DFT results

Q: What does HSE06-D3(BJ)//r2SCAN+rVV10 give for the reaction Bi (second layer) + Si (top layer) → Bi (top layer) + Si (second layer) (direct exchange between the top two layers; the two bonded atoms swap places directly, with no adatom or vacancy to help) on clean Si(001)-(2×1) surface, ε_xx = ε_yy = −1.5% (lateral cell area of 2.29 nm²) (remark: not checked against measurements; its electronic state is in doubt)?
A: The transition-state energy relative to an intermediate is 0.67 eV and the ΔE‡_rev is 2.06 eV.

Task: estimate the rev-vdW-DF2//r2SCAN+rVV10 result for the reaction C2H5* → C2H4 + H* at a full inhibitor layer of iodoethane (bound by EtI → C2H5* + I*; 2.7 per nm²) on clean (111) facet of Cu (slab cell with a surface area of 1.48 nm²) (remark: r2SCAN+rVV10 missed its lab check on layers' densities and losses).
Answer: barrier height 0.77 eV, ΔE_rxn to the adsorbed products 0.41 eV, reaction energy ΔE, products fully separated 0.73 eV and desorption energy of the gaseous by-product 0.32 eV

Task: estimate the HSE06-D3(BJ)//r2SCAN+rVV10 result for the reaction PH3(g) + H* → PH2* + H2(g) (exchange with a surface group; the two bonds swap partners) at a surface Si atom on Si(001)-(2×1):H at an in-plane strain of +3.0% (lateral cell area of 2.51 nm²) (remark: not checked against measurements).
Answer: activation barrier relative to the adsorbed state 2.19 eV, apparent activation energy (TS relative to the separated reactants) 1.84 eV, backward barrier from the adsorbed products 2.24 eV and ΔE‡_overall, largest rise from any state to a subsequent one, desorption step included 2.19 eV

Q: What does rev-vdW-DF2//r2SCAN+rVV10 give for the reaction MoCl5 → MoCl4* + Cl* on a-WO₃ surface (4.1 OH nm⁻²) representing the native oxide of tungsten (slab cell with a surface area of 1.46 nm²) (remark: r2SCAN+rVV10 missed its lab check on barriers; one patch of a glass that a learned potential made; the saddle may be that of another motion)?
A: The activation energy from the adsorbed state is 0.65 eV and the apparent barrier (transition state vs. separated reactants) is -0.55 eV.

Task: estimate the ωB97M-V//r2SCAN+rVV10 result for the reaction OH* + Hacac → acac* + H2O (Hacac = acetylacetone (enol)) on a-HfO₂ with a surface OH coverage of 6.7 per nm² (slab cell with a surface area of 1.19 nm²) (remark: r2SCAN+rVV10 missed its lab check on barriers; one patch of a glass that a learned potential made).
Answer: activation energy from the adsorbed state 0.47 eV and apparent barrier (transition state vs. separated reactants) -1.05 eV

Task: estimate the r2SCAN+rVV10 result for the reaction PH2* → PH* + H* (decomposition of an adsorbed fragment; the group's H moves to a surface Ge atom that is three or more bonds from its site, and its P atom bonds to a surface Sn atom that is bonded to its site) at the two atoms of one dimer (Ge-PH2 and Sn-H) on Ge(001) 2×1 surface without co-adsorbates (lateral cell area of 2.56 nm²) (remark: this method missed its lab check on barriers).
Answer: forward activation energy 2.38 eV and ΔE‡_rev 2.32 eV

Q: What does rev-vdW-DF2//r2SCAN+rVV10 give for the reaction N-H* + Hf(OMe)4 → N-Hf(OMe)3* + MeOH (first ligand exchange) on β-phase Si₃N₄(0001) with surface group densities of 6.0 nm⁻² (NH₂) and 6.0 nm⁻² (NH) (lateral cell area of 1.50 nm²) (remark: r2SCAN+rVV10 missed its lab check on barriers)?
A: The activation barrier relative to the adsorbed state is 0.76 eV, the apparent activation energy (TS relative to the separated reactants) is -0.25 eV, the backward barrier from the adsorbed products is 0.30 eV and the ΔE‡_overall, largest rise from any state to a subsequent one, desorption step included is 1.20 eV.

Q: What does ωB97M-V//r2SCAN+rVV10 give for the reaction O-H* + SiPh(OMe)3 → O-Si(OMe)3* + C6H6 (first ligand exchange) on OH-terminated amorphous SiO₂ (4.1 OH/nm²) (lateral cell area of 1.45 nm²) (remark: r2SCAN+rVV10 missed its lab check on barriers; one patch of a glass that a learned potential made)?
A: The activation barrier relative to the adsorbed state is 1.89 eV, the apparent activation energy (TS relative to the separated reactants) is 0.36 eV, the backward barrier from the adsorbed products is 2.66 eV and the ΔE‡_overall, largest rise from any state to a subsequent one, desorption step included is 1.89 eV.

Q: What does r2SCAN+rVV10 give for the reaction CH3* + H* → CH4(g) (recombinative desorption) at neighbouring atoms of two dimers in one row (Si-CH3 and Ge-H) on otherwise clean Si(001)-2×1 (2.36 nm² cell) (remark: this method missed its lab check on barriers)?
A: The forward activation energy is 2.59 eV and the backward barrier from the adsorbed products is 1.43 eV.

Task: estimate the r2SCAN+rVV10 result for the reaction [C4H9O3P]H* + MoOCl4 → [C4H9O3P]MoOCl3* + HCl at a full inhibitor layer of butylphosphonic acid (bound by BuPO3H2 → PC4H10O3* + ½ H2; 5.9 per nm²) on bare Mo(110) (1.54 nm² cell) (remark: not checked against measurements; from a constrained structure, not a true saddle; its electronic state is in doubt; the adsorbed precursor is ionized, so this holds only at about one per cell).
Answer: activation energy from the adsorbed state 5.17 eV

Q: What does rev-vdW-DF2//r2SCAN+rVV10 give for the reaction HfCl4 → HfCl3* + Cl* on clean (10-10) facet of Ru (slab cell with a surface area of 0.92 nm²) (remark: r2SCAN+rVV10 missed its lab check on barriers; its electronic state is in doubt; r2SCAN+rVV10's magnetism here may be an artefact)?
A: The activation energy from the adsorbed state is 0.24 eV and the apparent barrier (transition state vs. separated reactants) is -3.70 eV.

Task: estimate the optB88-vdW//r2SCAN+rVV10 result for the reaction Mo(CO)6 → Mo(CO)5* + CO on AlN(0001) slab in which three of every four top aluminum atoms carry NH₂ and the fourth carries NH₃ (slab cell with a surface area of 1.00 nm²) (remark: r2SCAN+rVV10 missed its lab check on barriers; the polar slab has an unscreened field).
Answer: activation energy from the adsorbed state 1.35 eV and apparent barrier (transition state vs. separated reactants) 0.81 eV

Task: estimate the r2SCAN+rVV10 result for the reaction C5H13O3Si* + H2 → C5H14O3Si + H* at a full inhibitor layer of trimethoxy(propyl)silane (bound by Si(nPr)(OMe)3 + H* → SiC5H13O2* + CH4O; 1.6 per nm²) on a-Ta₂O₅ with a surface OH coverage of 4.7 per nm² (slab cell with a surface area of 1.27 nm²) (remark: this method missed its lab check on layers' densities and losses; one patch of a glass that a learned potential made; the slab has a lower form).
Answer: activation energy from the adsorbed state 1.85 eV, apparent barrier (transition state vs. separated reactants) 1.80 eV, ΔE_r for forming the adsorbed products from the non-interacting reactants 1.71 eV, ΔE_r for non-interacting reactants going to non-interacting products 3.02 eV and desorption energy of the gaseous by-product 1.31 eV

Task: estimate the RPBE//r2SCAN+rVV10 result for the reaction Hf(NMe2)4 → C8H23HfN4* + H* (by C-H scission; Hf(NMe2)4 = tetrakis(dimethylamido)hafnium) on bare W(110) (1.13 nm² cell) (remark: r2SCAN+rVV10 missed its lab check on barriers).
Answer: activation energy from the adsorbed state 0.41 eV and apparent barrier (transition state vs. separated reactants) 0.22 eV

Q: What does RPBE//r2SCAN+rVV10 give for the reaction O-H* + HfCl4 → O-HfCl3* + HCl (first ligand exchange) on hydroxylated bixbyite Y₂O₃(111), OH_br density = 3.1 nm⁻² (br = bridging) (lateral cell area of 1.94 nm²) (remark: r2SCAN+rVV10 missed its lab check on barriers; a barrierless path may exist; a lower path may exist; the saddle may be that of another motion)?
A: The activation barrier relative to the adsorbed state is 1.33 eV and the apparent activation energy (TS relative to the separated reactants) is -0.35 eV.

Task: estimate the optB88-vdW//r2SCAN+rVV10 result for the reaction O-H* + HfCl4 → O-HfCl3* + HCl on hydroxylated monoclinic ZrO2(-111), with 4.5 bridging OH per nm² (1.33 nm² cell) (remark: r2SCAN+rVV10 missed its lab check on barriers; a higher saddle may lie on the way; an unconfirmed saddle; includes a rearrangement of the surface; the saddle covers only part of the step; the saddle may be that of another motion).
Answer: activation energy from the adsorbed state 1.03 eV

Task: estimate the r2SCAN+rVV10 result for the reaction O-H* + Ti(OiPr)4 → O-Ti(OiPr)3* + iPrOH (first ligand exchange) on α-Al₂O₃(0001), hydroxylated, 15.3 bridging OH groups/nm² (lateral cell area of 1.37 nm²) (remark: this method missed its lab check on barriers).
Answer: activation barrier relative to the adsorbed state 0.89 eV, apparent activation energy (TS relative to the separated reactants) -0.76 eV, backward barrier from the adsorbed products 1.02 eV and ΔE‡_overall, largest rise from any state to a subsequent one, desorption step included 0.90 eV

Task: estimate the r2SCAN+rVV10 result for the reaction Ge2H6(g) → GeH3* + GeH3* (dissociative adsorption) at the two atoms of one dimer (bare Si and bare Si) on H-terminated Si(001)-(2×1) apart from the reaction site, with one C atom in the nearest equivalent top-layer site not bonded to the reaction site (lateral cell area of 2.36 nm²) (remark: this method missed its lab check on barriers; a lower path may exist).
Answer: activation barrier relative to the adsorbed state 0.50 eV, apparent activation energy (TS relative to the separated reactants) 0.04 eV and effective energy barrier (largest climb from any state to any later state on the path) 0.50 eV

Q: What does rev-vdW-DF2//r2SCAN+rVV10 give for the reaction SiMe3(NMe2) → SiMe3* + NMe2* (dissociative adsorption) on clean (100) surface of TiN (lateral cell area of 1.16 nm²) (remark: r2SCAN+rVV10 missed its lab check on barriers; a lower path may exist; its electronic state is in doubt)?
A: The activation barrier relative to the adsorbed state is 1.24 eV and the effective energy barrier (largest climb from any state to any later state on the path) is 1.24 eV.

Task: estimate the PBE0-D3(BJ) on r2SCAN+rVV10 geometries result for the reaction Al-O + NH3 → Al-NH2 + H-O of one molecule with one Al-O bond in amorphous Zr2Al2O7 (at the bond with the lowest transition state found) (remark: barely checked against measurements; a learned potential made the glass; probably about 0.2 eV too low, to judge by coupled cluster on molecules; the search is unsure in glasses with a metal; the attacked bond doesn't fully break).
Answer: ΔE‡ relative to the molecule's lowest minimum beside the bond 1.29 eV

Task: estimate the r2SCAN+rVV10 result for the reaction Ru(tmm)(CO)3 → Ru(tmm)(CO)2* + CO (Ru(tmm)(CO)3 = tricarbonyl(trimethylenemethane)ruthenium) at a full inhibitor layer of acetic acid (bound by AcOH + OH* → C2H3O2* + H2O; 4.1 per nm²) on amorphous MoO3 with 4.1 OH per nm² (a model of molybdenum's native oxide) (1.46 nm² cell) (remark: not checked against measurements; a structure isn't fully relaxed; from a constrained structure, not a true saddle; one patch of a glass that a learned potential made; the reference layer relaxed to a lower form).
Answer: activation energy from the adsorbed state 1.81 eV

Q: What does r2SCAN+rVV10 give for the reaction PH3(g) → PH2* + H* (dissociative adsorption) at two atoms of one trimer (bare As and bare As) on clean GaAs (111)B substrate with the (2×2) surface structure (lateral cell area of 1.66 nm²) (remark: this method missed its lab check on barriers)?
A: The activation barrier relative to the adsorbed state is 1.57 eV, the apparent activation energy (TS relative to the separated reactants) is 1.33 eV, the ΔE‡_rev is 1.35 eV and the effective energy barrier (largest climb from any state to any later state on the path) is 1.57 eV.

Task: estimate the rev-vdW-DF2//r2SCAN+rVV10 result for the etch step (*Ge)3GeCl + H2O(g) → (*Ge)2GeCl(OH) + *GeH (H2O breaking the Ge-Ge back bond) on Ge(111), with one Cl on each top Ge atom (1.25 nm² cell) (remark: r2SCAN+rVV10 missed its lab check on barriers).
Answer: activation barrier relative to the adsorbed reactants 2.16 eV, E(TS) − E(separated reactants) 2.04 eV, backward activation energy E_a,b 1.00 eV and overall reaction barrier, taken as the greatest climb from any state to one after it 2.16 eV

Task: estimate the HSE06-D3(BJ)//r2SCAN+rVV10 result for the reaction GeH4(g) → GeH3* + H* (dissociative adsorption) at the two atoms of one dimer (bare Si and bare Si) on clean Si(001)-2×1, with one Sn atom just under the site (2.36 nm² cell) (remark: r2SCAN+rVV10 missed its lab check on barriers).
Answer: activation barrier relative to the adsorbed state 0.30 eV, apparent activation energy (TS relative to the separated reactants) -0.19 eV and ΔE‡_rev 2.25 eV

Q: What does rev-vdW-DF2 on r2SCAN+rVV10 geometries give for the reaction Ge-S + HF → Ge-F + H-S of one molecule with one Ge-S bond in vitreous GeS₂ (breaking one 2.25 Å bond, chosen for its low saddle-point energy, between an attacked Ge with 4 S ligands and a leaving S linking 2 Ge at an angle of 104°) (remark: barely checked against measurements; a learned potential made the glass; other bonds change too; probably about 0.2 eV too low, to judge by coupled cluster on molecules; the highest of 2 saddles; a higher saddle may lie on the way)?
A: The ΔE‡ relative to the molecule's lowest minimum beside the bond is 0.15 eV.

Task: estimate the ωB97M-V//r2SCAN+rVV10 result for the reaction O-ZnEt* + N2O → O-Zn(OEt)* + N2 (oxidant's insertion; following O-H* + ZnEt2 → O-ZnEt* + C2H6; the grafted Zn is bonded to one O and one OH of the surface) on OH-covered wurtzite ZnO(0001) with 5.6 bridging OH groups per nm² (lateral cell area of 1.08 nm²) (remark: not checked against measurements; a structure isn't fully relaxed; the polar slab has an unscreened field).
Answer: activation barrier relative to the adsorbed state 2.01 eV, apparent activation energy (TS relative to the separated reactants) 1.63 eV, backward barrier from the adsorbed products 5.11 eV and ΔE‡_overall, largest rise from any state to a subsequent one, desorption step included 2.01 eV

Task: estimate the rev-vdW-DF2//r2SCAN+rVV10 result for the reaction Ge (adatom) + Ga (top layer) → Ge (top layer) + Ga (adatom) (an adatom's exchange into the top layer) on clean (10-10)-oriented GaN surface (lateral cell area of 1.32 nm²) (remark: not checked against measurements).
Answer: forward activation energy 1.07 eV and ΔE‡_rev 1.70 eV